DFT results

## third transition state for Si–O bond cleavage in SiF3-OSiH3 (SiO2 cluster model) by H3PO4 in water, 1 further explicit water, etchant at 1 mol/L, associative path; at this point: H transfer
ωB97M-V/SMD//B3LYP-D4 results
bond order (Wiberg) of the Si–O linkage to the departing fragment: 0.49
central Si atomic charge (IAO): 1.97 e
IAO charge on the leaving O: -0.92 e

## the first intermediate in the aqueous cleavage of the Si-O bond of Si(OH)F2-OSiH3 (a cluster model of SiO2) by water, 6 further explicit waters, in pure water, associative path; at this point: adduct
ωB97M-V/SMD//B3LYP-D4 results
bond order (Wiberg) of the Si–O linkage to the departing fragment: 0.69
central Si atomic charge (IAO): 1.97 e
IAO charge on the leaving O: -1.03 e